Calculated properties

- MoCuAl10 (space group P-1), neutral copper-on-aluminum antisite defect (next to 10 Al, 1 Cu and 1 Mo), calculated in a cell of 36 atoms: r²SCAN avg. 1NN radial relaxation around the defect (+ outward, − inward) -0.037 Å, maximum atomic displacement in the host lattice 0.113 Å
- 3R beta-CuCNS: MS0 computed largest Eg near the Fermi energy 2.467 eV, computed gap between the highest occupied and lowest unoccupied levels 2.467 eV [experimental value: optical gap 3.6 eV (β, p-type, absorption edge at 345 nm, diffuse reflectance)]
- Ca2CdBi2 (100) surface (space group Cmc2_1), slab thickness = 9.5 Å: r²SCAN surface energy per unit area 0.72 J/m^2
- LuCuO2 (space group R-3m): GGA-PBEsol bulk elastic modulus 135 GPa